First-principles data

formula	space group	system	functional	remark	result
In₂SSe₂	No. 12	ultrathin sheet, 2 layers	HSE06+D3(BJ)	-	ionization energy 6.69 eV
SrPdNiZn	No. 160	neutral antisite Pd on the Ni sublattice (PdNi), 32-atom cell	HSE12	-	density of states N(E) averaged over approximately EF ± 0.4 eV 0.293 states/eV per atom
Ta₄Nb₃VC₈	No. 10	neutral vacancy on the Ta sublattice (v_Ta) (site 1 of 3), 32-atom cell	r2SCAN meta-GGA	-	density of states N(E) averaged over approximately EF ± 0.4 eV 0.355 states/eV per atom
Y₄PtZn₂Al	No. 166	(11-20) face, 9.9 Å film	DFT-LDA	-	density of states N(E) averaged over approximately EF ± 0.2 eV 0.746 states/eV per atom
TaMoSSe3	P3m1	As substituting for S (next to 3 Mo), 1 in 6	r2SCAN meta-GGA	doubtful: it includes the strain energy of another functional's geometry	substitution energy 1.71 eV
HfO2	-	(100) film, about 7 Å thick, with S for the outermost O	WC	-	workfunction 4.22 eV
NaCuZrTe₃	No. 62	(001) face, 5.4 Å film	HSE06 hybrid DFT	-	computed lowest direct band-gap energy E_dir 1.238 eV
La₂Ru₂GeSi	No. 99	neutral Ru self-interstitial (Ruᵢ), 24-atom cell, from the pure elements	r2SCAN meta-GGA	-	defect formation enthalpy ΔHf 1.11 eV
Sc₅N₄	No. 166	P replacing N (PN) (site 1 of 2), 25% P	HSE06 hybrid DFT	-	density of states N(E) averaged over approximately EF ± 0.4 eV 0.273 states/eV per atom
V8Zn	I4/mmm	neutral B interstitial, 27-atom cell	GGA-PBEsol	-	density of states N(E) averaged over approximately EF ± 0.4 eV 1.159 states/eV per atom
Sr3PtSn3	P-1	Ca substituting for Sr (15-fold site), 1 in 12	r2SCAN meta-GGA	-	unit-cell edge length a 4.817 Å; b 6.358 Å; c-axis lattice parameter 15.04 Å; average bond length at the dopant site (15 nearest neighbors) 3.607 Å; atomic volume change ΔΩ/Ω0 -1.017 %
Cu₁₀Sn₅Te₁₃I₂	No. 8	middle pair	GGA-PBEsol	-	E_int of the pair (< 0 for attraction) -0.502 eV
Zr₂ZnN	No. 63	-	GGA-PBEsol	-	density of states N(E) averaged over approximately EF ± 0.2 eV 0.494 states/eV per atom; polycrystalline shear modulus in the Voigt-Reuss-Hill approximation 86.54 GPa; isotropic Young's modulus in the Voigt–Reuss–Hill (VRH) scheme 218.3 GPa; Poisson's ratio (Hill) 0.262; polycrystalline longitudinal sound velocity 6.124 km s⁻¹; polycrystalline transverse sound velocity 3.480 km s⁻¹
G-phase MnAl₁₂	-	Ti replacing Al (TiAl), 1 in 24	r2SCAN meta-GGA	-	density of states N(E) averaged over approximately EF ± 0.4 eV 0.374 states/eV per atom
Sc₄NiCu₂Ga	No. 166	neutral vacancy on the Ga sublattice (VGa), 32-atom cell, from the pure elements	r2SCAN meta-GGA	-	defect formation enthalpy ΔHf 2.05 eV
Sc₅Ru₄Pt	No. 123	-	PET-OMat-S (machine-learned potential)	without LO-TO splitting	highest-frequency Γ mode without LO–TO splitting 289 cm⁻¹
CuInSbS₄	No. 74	-	r2SCAN meta-GGA	-	density of states N(E) averaged over approximately EF ± 0.4 eV 0.283 states/eV per atom
HfZrNb₂N₄	No. 156	-	GGA-PBEsol	-	C33 572.8 GPa; C44 142.4 GPa; Poisson's ratio (Hill) 0.266; polycrystalline longitudinal sound velocity 7.375 km s⁻¹; polycrystalline transverse sound velocity 4.162 km s⁻¹; Debye temperature from elastic wave velocities 620.0 K
SrPtCuAl5	Imm2	-	GGA-PBEsol	-	wavenumber of the lowest-lying optical phonon at the Brillouin zone centre (negative if imaginary) 87.61 cm⁻¹
Zr₄NiS₈	No. 12	(100) face, 12.5 Å film	HSE06 hybrid DFT	doubtful: it includes the strain energy of another functional's geometry	γ_surf 1.14 J m⁻²
ScTi₇Ni₄	No. 8	far pair	HISS	doubtful: it includes the strain energy of another functional's geometry	E_int of the pair (< 0 for attraction) -0.258 eV
MgCdZn₂O₄	No. 121	neutral vacancy on the Mg sublattice (VMg), 32-atom cell	PBEsol+SOC	-	computed widest gap in the density of states around EF 0.723 eV; computed energy gap between occupied and unoccupied states 0.000 eV
Ru₂Rh₃CoAl₆	No. 139	-	r2SCAN meta-GGA	-	unit-cell edge length a 4.180 Å; c-axis lattice parameter 17.72 Å
Sr₉CaSi₆	No. 12	neutral vacancy on the Sr sublattice (VSr) (site 1 of 3), 32-atom cell, from the pure elements	r2SCAN meta-GGA	doubtful: it includes the strain energy of another functional's geometry	defect formation enthalpy ΔHf 1.42 eV